Calculated properties

Within r²SCAN+rVV10//rev-vdW-DF2, the splitting of surface-bound SiH$_4$ into adsorbed SiH$_3$ and one hydrogen adatom on the silicon-terminated (112) face of tetragonal MoSi$_2$ precovered with 6.5 iodine atoms per square nanometer (1.24 nm² surface supercell) (remark: not checked against measurements; the surface itself rearranges; the layer rearranges into a lower form than its reference; the layer has a lower arrangement that the search missed) is found to have an energy of reaction with all species adsorbed separately of 0.12 eV. an isolated manganese adatom on the (111) surface of platinum subjected to 1.5% tensile biaxial strain was studied in transition-state theory on r²SCAN+rVV10 with PBEsol's prefactor (remark: not checked against measurements; the slab's magnetism may be an artefact; only a scale, as the barrier is under 3 kT), where its single-path hopping rate in the most favorable direction at 400 °C equals 2e+11 s⁻¹. Within rev-vdW-DF2, H adatom on Si-terminated TaSi$_2$(10-12) at an Si precoverage of 5.9 nm⁻² (1.53 nm² surface supercell) (remark: the search may have missed a lower arrangement of the layer) is found to have a total net Bader charge summed over the adsorbate atoms of -0.61 e, a ΔΦ (after minus before adsorption) of -0.05 eV and a highest-frequency harmonic mode of the adsorbate of 2050 cm^-1. The etch step Br2(g) → Br (on a further Ge and a further Ge) + Br (on the site's own Ge), with the surface's Ge-Ge parted, and Ge-F formed (the first reaction of Br2 near the Ge-Ge back bond of (*Ge)2GeF2; once the site has reacted with 1 F2) on (2×1) Ge(100) with one fluorine atom chemisorbed on each atom of the surface dimers (1.28 nm² supercell) was studied in transition-state theory on r²SCAN+rVV10 (remark: this method missed its lab check on barriers; another bond may react more easily), where its log10 of the forward rate per vacant site (s⁻¹) from the gas at a reactant partial pressure of 1 Torr and 25 °C equals -0.8, its log10 of the forward rate per vacant site (s⁻¹) from the gas at a reactant partial pressure of 1 Torr and 250 °C equals 0.2, its log10 of the forward rate per vacant site (s⁻¹) from the gas at a reactant partial pressure of 1 Torr and 600 °C equals 0.9, its log10 of the elementary-step rate constant in s⁻¹ from the adsorbed state at T = 25 °C equals 4.8, its log10 of the elementary-step rate constant in s⁻¹ from the adsorbed state at T = 250 °C equals 7.9 and its log10 of the elementary-step rate constant in s⁻¹ from the adsorbed state at T = 600 °C equals 9.5. the surface reaction H$_2$O$_2$(ads) → OOH(ads) + H(ads) on Cp-covered Ir(111) (1.9 Cp nm⁻²) (1.61 nm² surface supercell) was studied in optB88-vdW//rev-vdW-DF2 (remark: the same calculation in rev-vdW-DF2 missed its lab check on clean surfaces' barriers; the layer has a lower arrangement that the search missed; any barrier to entering the layer is left out), where its transition-state energy referenced to the vapor-phase reactant equals -0.29 eV. Within r2SCAN, an In atom (bonded to 6 O at 2.11 to 2.28 Å) (the lower in coupling of 2 such) in amorphous In-Ga-Zn oxide (In:Ga:Zn = 3:2:1) (defect-free, quenched sample 5) (remark: such values missed their lab check, which had only other elements; a learned potential made the glass) is found to have a ¹¹⁵In quadrupolar coupling constant C_Q of 83 MHz and a η (EFG) of 0.71. Within r²SCAN+rVV10 with HSE06 band edges, Sb on Cd's site in Mg3CdTe4 (P-43m) (an ordered alloy) is found to have a no-phonon line energy for hole trapping by the defect in charge state 0 of 1.69 eV, a structural relaxation energy after a defect of charge 0 captures a hole of 0.78 eV, a mean phonon energy of the q → q + 1 hole-capture transition with q = 0 of 13 meV, a lower bound on the Huang–Rhys factor S for hole capture in charge state 0 of 59.4, a classical barrier for nonradiative hole capture in charge state 0 of 0.26 eV and a spectral width of the emission at T = 300 K (h⁺ capture, initial q = 0) of 0.48 eV. Within r²SCAN ΔSCF on r²SCAN+rVV10 geometries, a surface N atom (bonded to 2 Al, and to Mo of the adsorbate; 0.2 Å above the adsorbate-free surface's top heavy atom) beside reacted MoF6 (split into F4Mo (on Al and N) and 2 × F (on Al)) on bare AlN(10-10) (coverage 1.08 per nm²) (remark: its lab check passed, but had no case like this; other products may be lower) is found to have a N 1s XPS shift due to initial-state effects, measured from the substrate's own peak of 2.56 eV. An O atom (bonded to 3 In; 3.51 Å from the defect) at an O vacancy with one H 2.4 Å away (charge -1; as H on metal; the missing O was bonded to 2 In, 1 Ga and 1 Zn; the metals nearest to the vacant site are In at 1.5 Å, In at 1.8 Å, Zn at 2.6 Å, Ga at 2.9 Å and Zn at 3.7 Å) in amorphous mixed oxide of indium, gallium and zinc in the atomic proportions 5:1:3 was studied in r2SCAN (remark: not checked against measurements; a learned potential made the glass; it may ionize in a larger cell; metals trap two of the electrons, and in HSE06 such forms are almost never as stable as charge +1; without the cell's charged background, about 0.2 eV higher per unit of positive charge; with the core hole its sign may differ), where its initial-state O 1s core-level shift (CLS) from the mean O binding energy in the defect-free film equals -0.80 eV and its defect-induced initial-state shift in the O 1s binding energy of the same atom equals -0.19 eV. Within HSE06, a S–C defect pair (SO–CO) in monoclinic hafnium oxide (P2$_1$/c) (charge -1, spin 1/2, on the O site with 4 Hf at a mean 2.20 Å and the O site with 3 Hf at a mean 2.08 Å, about C1 symmetry, nucleus: O with 4 Hf at 2.12 to 2.31 Å, 2.76 Å from the atom with the most spin) (remark: this charge is never the stable one) is found to have an isotropic ¹⁷O hyperfine constant A$_{iso}$ of -4.90 MHz, a ¹⁷O dipolar hyperfine coupling T (A∥ = a$_{iso}$ + 2T) of -1.94 MHz, a C$_Q$(¹⁷O) of -0.87 MHz, a quadrupole asymmetry parameter of 0.88, a Voronoi atomic spin population ρ of 0.010 electrons and a s contribution to the site's PAW-sphere spin magnetisation of 0.001 electrons. C_O + H near the interface of amorphous Al$_2$O$_3$ on amorphous In$_3$GaZn$_2$O$_8$ (2.3 Å into the a-In$_3$GaZn$_2$O$_8$ from interface 1) was studied in TASK (remark: one site in one model; the glass itself may hold the carrier; the passivant doesn't stay bonded at the defect; includes a wider rearrangement of the stack; an unsure charge correction; the same calculation in HSE06 missed its lab check), where its Fermi level above the amorphous In$_3$GaZn$_2$O$_8$ VBM at which charge states +5 and -1 have equal formation energy equals 1.79 eV. the decomposition of chemisorbed or physisorbed RuH$_2$(PF$_3$)$_2$ to surface-bound RuH(PF$_3$)$_2$ and H on Al/Ru-terminated RuAl(110) was studied in harmonic transition-state theory on rev-vdW-DF2 (remark: this method missed its lab check on barriers), where its log10 of the backward rate constant in site⁻¹ s⁻¹ at 300 °C and unit coverages equals 9.8. Within PBEsol + harmonic transition-state theory on rescaled r²SCAN geometries and vibrations, diffusion of interstitial P in titanium monosilicide (TiSi) (Pnma) (along the [010] axis of most rapid transport, exposed to PH$_3$ and H$_2$ at 1 bar each, treated as a dilute solid solution with no compound precipitation) (remark: not checked against measurements) is found to have a common logarithm of the permeability coefficient in atoms per metre per second at 100 °C of -32.6, a common logarithm of the permeability coefficient in atoms per metre per second at 400 °C of -8.1 and a common logarithm of the permeability coefficient in atoms per metre per second at 800 °C of 3.5. In on Zr's site in amorphous ZrB2 (mean over sites) was studied in PBEsol on r²SCAN geometries (remark: not checked against measurements; a learned potential made the glass; sites were chosen for an easy hop of the host's atom), where its binding energy of the solute–V_Zr pair at neighbouring sites (positive = bound) equals 0.31 eV. An O atom (bonded to 1 In and 3 Zn; 2.56 Å from the defect) at an O vacancy holding one H (charge -1; as H on metal; the missing O was bonded to 1 In and 3 Zn; nearest metals In at 1.7 Å, Zn at 1.9 Å, Zn at 2.0 Å, Zn at 2.2 Å and Zn at 3.1 Å) in amorphous ternary oxide containing indium and zinc in a mole ratio of 1 to 3 was studied in LAK on r²SCAN geometries (remark: such values missed their lab check; a learned potential made the glass; it may ionize in a larger cell; metals trap two of the electrons, and in HSE06 such forms are almost never as stable as charge +1), where its nuclear quadrupole coupling constant C_Q of ¹⁷O equals -1.50 MHz. HCOOH* → CHOH* + O* on Ru(10-15) with 2.4 nm⁻² of preadsorbed N,N'-dimethylacetamidinate (1.69 nm² cell, Me-amd: N,N'-dimethylacetamidinate) was studied in harmonic transition-state theory on r²SCAN+rVV10//rev-vdW-DF2 (remark: the same calculation in rev-vdW-DF2 missed its lab check on clean surfaces' barriers; any barrier to entering the layer is left out), where its base-10 logarithm of the reaction probability per incident gas molecule at 300 °C, if not blocked by the layer equals -0.7. Ru on Ga's site in wurtzite GaN (P63mc) (charge -1, spin 2, about Cs symmetry, nucleus: N with 3 Ga at 1.90 Å and 1 Ru at 2.13 Å, 2.13 Å from the atom with the most spin) was studied in HSE06 (remark: the ground state is unsure), where its a$_{iso}$(¹⁴N) equals 3.98 MHz, its axial part b of the ¹⁴N hyperfine interaction (A∥ = a$_{iso}$ + 2b) equals 0.64 MHz, its ¹⁴N nuclear quadrupole coupling constant equals -0.98 MHz, its quadrupole asymmetry parameter equals 0.45, its Voronoi atomic spin population ρ equals 0.155 electrons and its s contribution to the site's PAW-sphere spin magnetisation equals 0.006 electrons. Within PBEsol, ZrO$_2$ + 6.25 at.% La + 3.12 at.% W (cation basis), orthorhombic Pbca, antipolar (unstressed, disorder represented by a single Zr$_{29}$La$_2$WO$_{64}$ quasirandom cell) (remark: not checked against measurements) is found to have a relative energy with respect to the ferroelectric Pca2_1 phase of -11.9 meV per formula unit. a Ge adatom on Zn(0001) was studied in transition-state theory on RPBE with r²SCAN+rVV10's prefactor (remark: the same calculation in r2SCAN+rVV10 missed its lab check on barriers), where its single-path hopping rate in the most favorable direction at 25 °C equals 1.1e+11 s⁻¹. Within RPBE at r²SCAN's lattice, a H–vacancy defect pair (H$_\text{i}$–V$_\text{As}$) in aluminum arsenide (AlAs) (charge -1, Cs symmetry, local vibrational mode: the 3rd highest of 5, a bend or wag of H across its bonds to Al and Al) is found to have a harmonic wavenumber for a supercell of 64 lattice sites with single-k-point sampling of 452 cm^-1. Within PBEsol ΔSCF on HSE06 geometries, an O atom (bonded to 3 Hf at 1.98 to 2.20 Å; 2.8 Å from the defect's centre; 4.6 Å into the amorphous HfO2 from the SiO2/HfO2 interface nearest the channel's upper face) at an O vacancy (charge 0; 3.5 Å into the amorphous HfO2 from the SiO2/HfO2 interface nearest the channel's upper face) in a stack of HfO2/SiO2 on Si(001) (remark: atoms' shifts narrowly missed their lab check; one small model of the interface; a final state kept from drawing electrons into an empty level; includes this model's interface dipole) is found to have an O 1s core-level shift (CLS) referenced to the mean binding energy within the a-SiO$_2$ on the channel's upper side in the absence of the defect of -1.88 eV, an initial-state component of the O 1s BE shift with respect to the mean line in the undefected amorphous SiO$_2$ on the channel's upper face of -0.39 eV and a final-state contribution to the O 1s core-level shift, referenced to the mean line in the defect-free amorphous SiO$_2$ on the channel's upper face of -1.49 eV. An ordered monolayer of the aminosilane C10H17NSi (O-H* + R-SiMe2(NMe2) → O-SiMe2R* + HNMe2, R = phenyl) on Si(111), with one OH on each top Si atom (2.61 molecules per nm², 2 per cell) was studied in rev-vdW-DF2 (remark: not checked against measurements), where its SAM formation energy per molecule vs the unfunctionalized surface and gas-phase precursor (negative if exothermic) equals -0.92 eV and its reaction energy per unit area relative to the uncoated surface and gas-phase molecules (negative = favorable) equals -2.4 eV/nm². Within HSE06 on r²SCAN geometries, ZnO (P63mc) with Mo on 6.25% of the Zn sites (2.6×10²¹ cm⁻³) (periodic array of neutral dopants, at the undoped r2SCAN lattice, site symmetry m, no spin-orbit coupling) (remark: not checked against measurements; another form is close in energy, and other methods may prefer it) is found to have an E$_F$ − E$_C$ (undoped host with the same number of electrons in jellium) of 1.854 eV. Within r²SCAN+rVV10 on r²SCAN geometries, cleavage fracture along a (100) sheet of O_i defects in titanium nitride (TiN) (Fm-3m) (areal density of O 2.79 per nm² (1 every 4 planar primitive cells), neutral cell, cut across a 2.12 Å interlayer gap, mixed Ti/N termination on each face) (remark: not checked against measurements) is found to have a change in work of separation per O solute atom vs. the undoped crystal, without surface relaxation of -2.31 eV, a peak cohesive stress in unrelaxed cleavage, approximated by the stress at r2SCAN's peak-stress opening of 20.1 GPa and a relative change in peak traction compared with the pure crystal, estimated at the r2SCAN peak opening of -40.7 %.